Simulation summary

1. AlCl3 on clean Re(0001), not dissociated, surface concentration 0.95E14 cm-2: r2SCAN+rVV10 shortest bond from adsorbate Cl to surface Re 2.74 Å, shortest bond from adsorbate Al to surface Re 2.67 Å, largest change in Al-Cl bond length on adsorption 0.105 Å